formula & system & method & remark & ΔΔE_TS (covered − clean, each vs. gas phase) [eV] \\
\hline
step H2O2* → OOH* + H* on hfac-precovered Rh(111) (1.3 hfac/nm²) & 1.57 nm² cell, hfac: hexafluoroacetylacetonate & RPBE//rev-vdW-DF2 & only an estimate, as no saddle converged; a reactant or product has no intact minimum; the clean surface's value is doubtful; the clean surface's cell may differ in width & 0.16 \\